At the r²SCAN+rVV10 level, TlBaNbS4 in Pnma shows an occupation n_3p per S atom of 4.7 and a centre of gravity of the occupied S 3p states with respect to the top of the valence band of -1.75 eV.

According to r²SCAN+rVV10, monoclinic Nb₂S₆W in C2/m, #12 has a color coordinate L* of 72, a redness (a*) of -7, a b* value of 10 and a chroma (C*ab) of 12.